First-principles data

When Pca2_1 HfO$_2$:Sr with 3.12% Sr on the cation sublattice and 1.56% compensating plus 1.56% uncompensated V_O on the O sublattice (cell and ions relaxed to zero stress, single Hf$_{31}$SrO$_{62}$ SQS cell, single-domain state, 1 along the long axis, 3 along P measured from the fluorite phase) is calculated with HSE06 (remark: not checked against measurements), the elastic modulus C11 is 356 GPa, the elastic modulus C22 is 389 GPa, the elastic modulus C33 is 386 GPa, the elastic modulus C23 is 125 GPa, the elastic modulus C13 is 104 GPa and the elastic modulus C12 is 136 GPa.